{"formula": "VFe", "sg": "Pm-3m", "xc": "DFT (r2SCAN)", "elongation of the equilibrium shape": 1, "flatness of the equilibrium shape": 1, "mean surface energy of the equilibrium shape [J/m²]": 2.514, "formation energy of a 5 nm particle [eV per atom]": 0.194, "sphericity of the equilibrium shape": 0.96}